Simulation summary

Calculations on the monolayer MoS₂/amorphous Y₀.₆Ti₀.₄O₁.₇ interface with r²SCAN (remark: a learned potential made the glass; this method failed its lab check) yield an insulator mass density ρ of 4.413 g/cm³ and an insulator ε∞ of 4.083.
With r²SCAN, we obtain for a-SiO₂/largely crystalline HfO₂ with a mixed TaO_x–PmO_x layer (75% Ta, 25% Pm) (remark: a learned potential made the glass) a ΔVth of -0.230 V, a thickness gain of 3.132 Å and a relative energy per cation (crystalline oxide = 0) of -0.043 eV.
Calculations on FeCo (110) [Pm3̄m] on top of Sb₂Se₃ (100) [Pnma] with r2SCAN+rVV10 yield a closest atomic contact across the interface of 2.36 Å and an interface dipole Δ of 0.24 eV.
Calculations on SrHg (100) [Pm3̄m] on top of RuAl (100) [Pm3̄m] with r2SCAN+rVV10 yield a work of separation W_sep of 2.87 J m⁻², a closest atomic contact across the interface of 2.66 Å and a contact potential difference Φ(SrHg) − Φ(RuAl) of -0.50 eV.